Simulation summary

[r²SCAN] orthorhombic LaY2AlO6 (space group Cmc21): mean Y–neighbor distance (7 nearest neighbors) = 2.380 Å